We ran DFT (LDA) on BaMgGa4 [No. 191] and found that its electronic density of states near the Fermi level (within about 0.2 eV) is 0.488 states/eV per atom.
When ordered CoSi0.5Ge0.5 [No. 8] (uniaxial strain ∥ [001]: +1.6%) is calculated with DFT-PBEsol, the electronic density of states near the Fermi level (within about 0.2 eV) is 0.533 states/eV per atom, the E_strained − E_unstrained is 2.727 meV per atom and the uniaxial stress (tension positive) is 4.519 GPa.
We ran DFT (LDA) on B19 VPt [No. 51] and found that its electronic density of states near the Fermi level (within about 0.2 eV) is 0.993 states/eV per atom and its Fermi velocity averaged over the Fermi surface is 3.120 10⁵ m/s.
When Sc2Au2Zn3 [No. 12] ((100) in-plane biaxial strain of +2.4%) is calculated with DFT-PBEsol, the electronic density of states near the Fermi level (within about 0.2 eV) is 0.480 states/eV per atom, the E_strained − E_unstrained is 8.039 meV per atom and the ⟨σ_∥⟩ (tension positive) is 3.207 GPa.
When Ti2Ta5 [R-3m] is calculated with DFT-PBEsol, the electronic density of states near the Fermi level (within about 0.2 eV) is 1.642 states/eV per atom.
When ZnTaNi2 [No. 123] is calculated with MS2, the electronic density of states near the Fermi level (within about 0.2 eV) is 0.602 states/eV per atom.
When Hf5Al2N3 [No. 166] (uniaxial strain ∥ [11-20]: -1%) is calculated with DFT-PBEsol, the electronic density of states near the Fermi level (within about 0.2 eV) is 0.342 states/eV per atom, the E_strained − E_unstrained is 1.449 meV per atom and the uniaxial stress (tension positive) is -3.123 GPa.
When Ti4AuZn3 [No. 123] is calculated with rev-vdW-DF2, the electronic density of states near the Fermi level (within about 0.2 eV) is 1.185 states/eV per atom.
We ran BLYP on Hf6NO [No. 148] and found that its electronic density of states near the Fermi level (within about 0.2 eV) is 0.537 states/eV per atom.
When MoMnCoZn [F-43m] is calculated with DFT-PBEsol, the electronic density of states near the Fermi level (within about 0.2 eV) is 0.402 states/eV per atom and the Fermi velocity averaged over the Fermi surface is 2.019 10⁵ m/s.
We ran DFT-PBEsol on CsCl-type rhodium aluminide ((001) in-plane biaxial strain of +1.5%) and found that its electronic density of states near the Fermi level (within about 0.2 eV) is 0.370 states/eV per atom, its Fermi velocity averaged over the Fermi surface is 4.727 10⁵ m/s, its E_strained − E_unstrained is 6.292 meV per atom and its ⟨σ_∥⟩ (tension positive) is 5.161 GPa.
When HfNbSeTe3 [Pm] is calculated with r2SCAN+rVV10, the electronic density of states near the Fermi level (within about 0.2 eV) is 0.503 states/eV per atom, the VRH shear modulus G is 23.14 GPa, the Young's modulus (Voigt–Reuss–Hill average) is 55.88 GPa and the VRH Poisson's ratio is 0.208.
When Zr2Co2Li [No. 71] (uniaxial strain ∥ [010]: -2%) is calculated with DFT-PBEsol (remark: doubtful: the average over energy may be far from the value at the Fermi level itself, and can even change the other way), the electronic density of states near the Fermi level (within about 0.2 eV) is 0.812 states/eV per atom.
We ran DFT (LDA) on WPd4 [No. 87] (remark: doubtful: the average over energy may be far from the value at the Fermi level itself, and can even change the other way) and found that its electronic density of states near the Fermi level (within about 0.2 eV) is 0.761 states/eV per atom.
When MgAuP [No. 194] is calculated with DFT-r2SCAN, the electronic density of states near the Fermi level (within about 0.2 eV) is 0.140 states/eV per atom.
When Ru2CuAl [No. 10] is calculated with DFT (LDA), the electronic density of states near the Fermi level (within about 0.2 eV) is 0.967 states/eV per atom.